DFT results

formula	space group	case	theory	smallest-magnitude principal value of the ¹³C hyperfine tensor [MHz]	principal ¹³C hyperfine coupling constant of intermediate magnitude [MHz]	¹³C hyperfine tensor eigenvalue with the largest absolute value [MHz]	core contribution to A_iso(¹³C) [MHz]
C	#227	Ni_C, charge +1, spin 1/2, about C2v symmetry, nucleus: C with 4 C at 1.47 to 1.55 Å, 2.59 Å from the atom with the most spin, mean of 2 alike	HSE06	-1.21	-7.60	-8.22	-0.26